DFT results

Formula & Case & Theory & Remark & m_e* [m_e] \\
\hline
alpha-germanium monosulfide & freestanding sheet, 2L & rev-vdW-DF2 & doubtful & 1.27 \\